First-principles data

r2SCAN+U shifted to the HSE06 gap gives SrFeF5 (space group P2_1/c) a direct absorption onset at α = 1 μm⁻¹ of 5.31 eV, a calculated energy difference ΔE (absorption onset minus band gap) of 0.01 eV, a direct absorption onset at α = 10 μm⁻¹ of 6.10 eV, a direct optical absorption coefficient α at λ = 589 nm of 0.00 per μm and a limiting efficiency of a 0.5-micrometre-thick solar cell based on the direct absorption spectrum of 0.0 %.
r2SCAN shifted to the HSE06 gap predicts that K3NpO2F5 (space group I4_1/amd) has a direct absorption onset at α = 1 μm⁻¹ of 5.81 eV, a calculated energy difference ΔE (absorption onset minus band gap) of 1.82 eV, a direct absorption onset at α = 10 μm⁻¹ of 5.89 eV, a direct optical absorption coefficient α at λ = 589 nm of 0.00 per μm and a limiting efficiency of a 0.5-micrometre-thick solar cell based on the direct absorption spectrum of 0.0 %.
r2SCAN+U shifted to the HSE06 gap predicts that LuVF6 (space group C2/m) has a direct absorption onset at α = 1 μm⁻¹ of 3.77 eV, a calculated energy difference ΔE (absorption onset minus band gap) of 0.21 eV, a direct absorption onset at α = 10 μm⁻¹ of 7.66 eV, a direct optical absorption coefficient α at λ = 589 nm of 0.00 per μm and a limiting efficiency of a 0.5-micrometre-thick solar cell based on the direct absorption spectrum of 0.3 %.
r2SCAN+U+rVV10 shifted to the HSE06 gap gives KScCrCl6 (space group C2/c) a direct absorption onset at α = 1 μm⁻¹ of 3.27 eV, a calculated energy difference ΔE (absorption onset minus band gap) of 0.05 eV, a direct absorption onset at α = 10 μm⁻¹ of 6.23 eV, a direct optical absorption coefficient α at λ = 589 nm of 0.00 per μm and a limiting efficiency of a 0.5-micrometre-thick solar cell based on the direct absorption spectrum of 0.7 %.
r2SCAN+U shifted to the HSE06 gap predicts that Rb2KCeBr6 (space group P21/c) has a direct absorption onset at α = 1 μm⁻¹ of 6.29 eV, a calculated energy difference ΔE (absorption onset minus band gap) of 1.44 eV, a direct absorption onset at α = 10 μm⁻¹ of 6.45 eV, a direct optical absorption coefficient α at λ = 589 nm of 0.00 per μm and a limiting efficiency of a 0.5-micrometre-thick solar cell based on the direct absorption spectrum of 0.0 %.
r2SCAN+rVV10 shifted to the HSE06 gap gives Cs2Mg2InCl7 (space group I4/mmm) a direct absorption onset at α = 1 μm⁻¹ of 5.23 eV, a calculated energy difference ΔE (absorption onset minus band gap) of 0.15 eV, a direct absorption onset at α = 10 μm⁻¹ of 5.41 eV, a direct optical absorption coefficient α at λ = 589 nm of 0.00 per μm and a limiting efficiency of a 0.5-micrometre-thick solar cell based on the direct absorption spectrum of 0.0 %.
r2SCAN shifted to the HSE06 gap predicts that Cd3(AsO4)2 (space group P2_1/c) has a direct absorption onset at α = 1 μm⁻¹ of 4.10 eV, a calculated energy difference ΔE (absorption onset minus band gap) of 0.59 eV, a direct absorption onset at α = 10 μm⁻¹ of 4.99 eV, a direct optical absorption coefficient α at λ = 589 nm of 0.00 per μm and a limiting efficiency of a 0.5-micrometre-thick solar cell based on the direct absorption spectrum of 0.1 %.
r2SCAN shifted to the HSE06 gap predicts that Zn2(O2)(SeO4)2 (space group P21/c) has a direct absorption onset at α = 1 μm⁻¹ of 5.10 eV, a calculated energy difference ΔE (absorption onset minus band gap) of 0.19 eV, a direct absorption onset at α = 10 μm⁻¹ of 6.08 eV, a direct optical absorption coefficient α at λ = 589 nm of 0.00 per μm and a limiting efficiency of a 0.5-micrometre-thick solar cell based on the direct absorption spectrum of 0.0 %.
r2SCAN+rVV10 shifted to the HSE06 gap gives C6H3ClF3NO (space group P2_1/c) a direct absorption onset at α = 1 μm⁻¹ of 4.08 eV, a calculated energy difference ΔE (absorption onset minus band gap) of 0.04 eV, a direct absorption onset at α = 10 μm⁻¹ of 4.33 eV, a direct optical absorption coefficient α at λ = 589 nm of 0.00 per μm and a limiting efficiency of a 0.5-micrometre-thick solar cell based on the direct absorption spectrum of 0.0 %.
r2SCAN shifted to the HSE06 gap gives Ba2O(SO4) (space group C2/m) a direct absorption onset at α = 1 μm⁻¹ of 5.72 eV, a calculated energy difference ΔE (absorption onset minus band gap) of 0.77 eV, a direct absorption onset at α = 10 μm⁻¹ of 6.40 eV, a direct optical absorption coefficient α at λ = 589 nm of 0.00 per μm and a limiting efficiency of a 0.5-micrometre-thick solar cell based on the direct absorption spectrum of 0.0 %.
r2SCAN shifted to the HSE06 gap predicts that BaZrTeO6 (space group P-31c) has a direct absorption onset at α = 1 μm⁻¹ of 5.30 eV, a calculated energy difference ΔE (absorption onset minus band gap) of 0.69 eV, a direct absorption onset at α = 10 μm⁻¹ of 5.70 eV, a direct optical absorption coefficient α at λ = 589 nm of 0.00 per μm and a limiting efficiency of a 0.5-micrometre-thick solar cell based on the direct absorption spectrum of 0.0 %.
r2SCAN shifted to the HSE06 gap predicts that K2LiBe2F7 (space group P-42_1m) has a direct absorption onset at α = 1 μm⁻¹ of 9.78 eV, a calculated energy difference ΔE (absorption onset minus band gap) of 0.27 eV, a direct absorption onset at α = 10 μm⁻¹ of 10.36 eV, a direct optical absorption coefficient α at λ = 589 nm of 0.00 per μm and a limiting efficiency of a 0.5-micrometre-thick solar cell based on the direct absorption spectrum of 0.0 %.
r2SCAN shifted to the HSE06 gap predicts that Rb6NpO6 (space group R-3) has a direct absorption onset at α = 1 μm⁻¹ of 4.83 eV, a calculated energy difference ΔE (absorption onset minus band gap) of 1.35 eV, a direct absorption onset at α = 10 μm⁻¹ of 5.17 eV, a direct optical absorption coefficient α at λ = 589 nm of 0.00 per μm and a limiting efficiency of a 0.5-micrometre-thick solar cell based on the direct absorption spectrum of 0.0 %.
r2SCAN shifted to the HSE06 gap predicts that CsRb2BO3 (space group Pmmn) has a direct absorption onset at α = 1 μm⁻¹ of 4.86 eV, a calculated energy difference ΔE (absorption onset minus band gap) of 0.88 eV, a direct absorption onset at α = 10 μm⁻¹ of 5.52 eV, a direct optical absorption coefficient α at λ = 589 nm of 0.00 per μm and a limiting efficiency of a 0.5-micrometre-thick solar cell based on the direct absorption spectrum of 0.0 %.
r2SCAN+rVV10 shifted to the HSE06 gap predicts that C6H8O4 (space group P-1) has a direct absorption onset at α = 1 μm⁻¹ of 4.64 eV, a calculated energy difference ΔE (absorption onset minus band gap) of 0.00 eV, a direct absorption onset at α = 10 μm⁻¹ of 4.93 eV, a direct optical absorption coefficient α at λ = 589 nm of 0.00 per μm and a limiting efficiency of a 0.5-micrometre-thick solar cell based on the direct absorption spectrum of 0.0 %.
r2SCAN+U shifted to the HSE06 gap gives NiMn4O8 (space group C2/m) a direct absorption onset at α = 1 μm⁻¹ of 3.36 eV, a calculated energy difference ΔE (absorption onset minus band gap) of 0.63 eV, a direct absorption onset at α = 10 μm⁻¹ of 3.73 eV, a direct optical absorption coefficient α at λ = 589 nm of 0.00 per μm and a limiting efficiency of a 0.5-micrometre-thick solar cell based on the direct absorption spectrum of 1.9 %.
r2SCAN+rVV10 shifted to the HSE06 gap gives KHgScCl6 (space group P-31c) a direct absorption onset at α = 1 μm⁻¹ of 4.12 eV, a calculated energy difference ΔE (absorption onset minus band gap) of 0.01 eV, a direct absorption onset at α = 10 μm⁻¹ of 4.86 eV, a direct optical absorption coefficient α at λ = 589 nm of 0.00 per μm and a limiting efficiency of a 0.5-micrometre-thick solar cell based on the direct absorption spectrum of 0.0 %.
r2SCAN shifted to the HSE06 gap gives CsTi2(PO3F)2(PO4)F2 (space group P2/c) a direct absorption onset at α = 1 μm⁻¹ of 4.82 eV, a calculated energy difference ΔE (absorption onset minus band gap) of 0.16 eV, a direct absorption onset at α = 10 μm⁻¹ of 4.94 eV, a direct optical absorption coefficient α at λ = 589 nm of 0.00 per μm and a limiting efficiency of a 0.5-micrometre-thick solar cell based on the direct absorption spectrum of 0.0 %.
r2SCAN shifted to the HSE06 gap + SOC gives CsK2TlI4 (space group P2/m) a direct absorption onset at α = 1 μm⁻¹ of 3.84 eV, a calculated energy difference ΔE (absorption onset minus band gap) of 0.04 eV, a direct absorption onset at α = 10 μm⁻¹ of 4.02 eV, a direct optical absorption coefficient α at λ = 589 nm of 0.00 per μm and a limiting efficiency of a 0.5-micrometre-thick solar cell based on the direct absorption spectrum of 0.2 %.
r2SCAN shifted to the HSE06 gap predicts that CsNa2VO4 (space group I-42m) has a direct absorption onset at α = 1 μm⁻¹ of 5.41 eV, a calculated energy difference ΔE (absorption onset minus band gap) of 0.22 eV, a direct absorption onset at α = 10 μm⁻¹ of 5.67 eV, a direct optical absorption coefficient α at λ = 589 nm of 0.00 per μm and a limiting efficiency of a 0.5-micrometre-thick solar cell based on the direct absorption spectrum of 0.0 %.
r2SCAN shifted to the HSE06 gap gives BaSrLa4O8 (space group Pmc2_1) a direct absorption onset at α = 1 μm⁻¹ of 5.07 eV, a calculated energy difference ΔE (absorption onset minus band gap) of 0.47 eV, a direct absorption onset at α = 10 μm⁻¹ of 5.64 eV, a direct optical absorption coefficient α at λ = 589 nm of 0.00 per μm and a limiting efficiency of a 0.5-micrometre-thick solar cell based on the direct absorption spectrum of 0.0 %.
r2SCAN+rVV10 shifted to the HSE06 gap predicts that RbTiBr5 (space group Imm2) has a direct absorption onset at α = 1 μm⁻¹ of 3.02 eV, a calculated energy difference ΔE (absorption onset minus band gap) of 0.10 eV, a direct absorption onset at α = 10 μm⁻¹ of 3.24 eV, a direct optical absorption coefficient α at λ = 589 nm of 0.00 per μm and a limiting efficiency of a 0.5-micrometre-thick solar cell based on the direct absorption spectrum of 4.3 %.
r2SCAN+rVV10 shifted to the HSE06 gap predicts that C11H13NO (space group P2_1) has a direct absorption onset at α = 1 μm⁻¹ of 4.31 eV, a calculated energy difference ΔE (absorption onset minus band gap) of 0.12 eV, a direct absorption onset at α = 10 μm⁻¹ of 4.32 eV, a direct optical absorption coefficient α at λ = 589 nm of 0.00 per μm and a limiting efficiency of a 0.5-micrometre-thick solar cell based on the direct absorption spectrum of 0.0 %.
r2SCAN+rVV10 shifted to the HSE06 gap predicts that K3Cu3Ta2S8 (space group C2/c) has a direct absorption onset at α = 1 μm⁻¹ of 3.43 eV, a calculated energy difference ΔE (absorption onset minus band gap) of 0.23 eV, a direct absorption onset at α = 10 μm⁻¹ of 3.59 eV, a direct optical absorption coefficient α at λ = 589 nm of 0.00 per μm and a limiting efficiency of a 0.5-micrometre-thick solar cell based on the direct absorption spectrum of 1.5 %.
r2SCAN+rVV10 shifted to the HSE06 gap gives ReO3F (space group P2/c) a direct absorption onset at α = 1 μm⁻¹ of 4.59 eV, a calculated energy difference ΔE (absorption onset minus band gap) of 0.06 eV, a direct absorption onset at α = 10 μm⁻¹ of 4.67 eV, a direct optical absorption coefficient α at λ = 589 nm of 0.00 per μm and a limiting efficiency of a 0.5-micrometre-thick solar cell based on the direct absorption spectrum of 0.0 %.
r2SCAN shifted to the HSE06 gap gives kröhnkite-type Na2Cd(SO4)2·2H2O a direct absorption onset at α = 1 μm⁻¹ of 6.95 eV, a calculated energy difference ΔE (absorption onset minus band gap) of 0.80 eV, a direct absorption onset at α = 10 μm⁻¹ of 8.10 eV, a direct optical absorption coefficient α at λ = 589 nm of 0.00 per μm and a limiting efficiency of a 0.5-micrometre-thick solar cell based on the direct absorption spectrum of 0.0 %.
r2SCAN shifted to the HSE06 gap gives Ca6N3Br2F (space group P-3m1) a direct absorption onset at α = 1 μm⁻¹ of 3.33 eV, a calculated energy difference ΔE (absorption onset minus band gap) of 0.03 eV, a direct absorption onset at α = 10 μm⁻¹ of 3.67 eV, a direct optical absorption coefficient α at λ = 589 nm of 0.00 per μm and a limiting efficiency of a 0.5-micrometre-thick solar cell based on the direct absorption spectrum of 2.1 %.
r2SCAN+rVV10 shifted to the HSE06 gap predicts that MgIBr (space group C2/m) has a direct absorption onset at α = 1 μm⁻¹ of 4.91 eV, a calculated energy difference ΔE (absorption onset minus band gap) of 0.21 eV, a direct absorption onset at α = 10 μm⁻¹ of 5.57 eV, a direct optical absorption coefficient α at λ = 589 nm of 0.00 per μm and a limiting efficiency of a 0.5-micrometre-thick solar cell based on the direct absorption spectrum of 0.0 %.
r2SCAN+rVV10 shifted to the HSE06 gap gives C8H16N2O6 (space group P2_1/c) a direct absorption onset at α = 1 μm⁻¹ of 4.59 eV, a calculated energy difference ΔE (absorption onset minus band gap) of 0.02 eV, a direct absorption onset at α = 10 μm⁻¹ of 4.94 eV, a direct optical absorption coefficient α at λ = 589 nm of 0.00 per μm and a limiting efficiency of a 0.5-micrometre-thick solar cell based on the direct absorption spectrum of 0.0 %.
r2SCAN+rVV10 shifted to the HSE06 gap predicts that CdNpO2(TeO3)2 (space group C2/m) has a direct absorption onset at α = 1 μm⁻¹ of 4.24 eV, a calculated energy difference ΔE (absorption onset minus band gap) of 0.90 eV, a direct absorption onset at α = 10 μm⁻¹ of 4.87 eV, a direct optical absorption coefficient α at λ = 589 nm of 0.00 per μm and a limiting efficiency of a 0.5-micrometre-thick solar cell based on the direct absorption spectrum of 0.0 %.
r2SCAN+rVV10 shifted to the HSE06 gap predicts that CsHfCl5 (space group Immm) has a direct absorption onset at α = 1 μm⁻¹ of 4.85 eV, a calculated energy difference ΔE (absorption onset minus band gap) of 0.26 eV, a direct absorption onset at α = 10 μm⁻¹ of 5.05 eV, a direct optical absorption coefficient α at λ = 589 nm of 0.00 per μm and a limiting efficiency of a 0.5-micrometre-thick solar cell based on the direct absorption spectrum of 0.0 %.
r2SCAN+rVV10 shifted to the HSE06 gap gives C5H7Cl2NO2 (space group P2_1/c) a direct absorption onset at α = 1 μm⁻¹ of 4.16 eV, a calculated energy difference ΔE (absorption onset minus band gap) of 0.07 eV, a direct absorption onset at α = 10 μm⁻¹ of 4.22 eV, a direct optical absorption coefficient α at λ = 589 nm of 0.00 per μm and a limiting efficiency of a 0.5-micrometre-thick solar cell based on the direct absorption spectrum of 0.0 %.